r2SCAN run on Sc2MnGeSi (space group C2/m) finished: C44 = 75.9 GPa, C55 = 69.9 GPa, C66 = 86.8 GPa, C15 = -5.1 GPa, C25 = -2.4 GPa, C35 = 7.4 GPa
r²SCAN+rVV10 run on AgNbS3 (space group P-1) finished: C45 = -2.3 GPa, C46 = 1.1 GPa, C56 = 0.8 GPa
r²SCAN+SOC run on FrMnP (space group P4/nmm) finished: magnetocrystalline anisotropy constant = 0.57 MJ/m³, magnetic anisotropy energy (MAE) = 0.30 meV per magnetic atom
r2SCAN run on Nb5Cu4Si4 (space group I4/m) finished: Drude plasma energy ħΩ_p = 2.49 eV, rms electron group velocity at EF = 3.53 ×10⁵ m/s, ρ0 × λ = 28.8 ×10⁻¹⁶ Ω m², minimum plasma frequency = 2.35 eV, plasma frequency along the direction where it is highest = 2.76 eV, ρλ along the most favorable axis = 24.1 ×10⁻¹⁶ Ω m²
r²SCAN+U run on HgIn2UI6 (space group P1) finished: energy above the convex hull = 79 meV/atom, crystallographic density Dx = 5.24 g cm⁻³
HSE06 run on RbNiInCl6 (space group P312) finished: calculated minimum direct band gap = 5.00 eV
r2SCAN run on La2Cu7Al (space group P-4m2) finished: lightness (L*) = 82, redness (a*) = 4, b* = 7, C*ab = 7
r2SCAN run on YNi11Si (space group C2/m) finished: electric field gradient Vzz at Y = 0.70 ×10²¹ V/m², EFG asymmetry (Y) = 0.62, electric field gradient Vzz at Si = -3.50 ×10²¹ V/m², EFG asymmetry (Si) = 0.18
r²SCAN+rVV10 run on Y4GeSbSe2 (space group P2/m) finished: C44 = 60.8 GPa, C55 = 59.9 GPa, C66 = 49.7 GPa, C15 = -19.1 GPa, C25 = 17.4 GPa, C35 = 1.3 GPa
r2SCAN run on Mg6Cu16Si7 (space group Fm-3m) finished: Cu 3d PDOS at EF (states/eV/Cu atom) = 0.062, Si 3p PDOS at EF (states/eV/Si atom) = 0.25
r2SCAN run on VPdPt2 (space group P4/mmm) finished: N(EF) including spin-orbit coupling = 0.97 per eV per atom
r2SCAN run on Ca(BF4)F (space group C2/c) finished: pressure coefficient of the band gap dE_g/dP = 114 meV/GPa, calculated bandgap volume deformation potential αV = -1.01 eV, calculated direct band gap deformation potential ∂Eg,dir/∂ln V = -1.01 eV, bulk modulus under hydrostatic loading = 8.8 GPa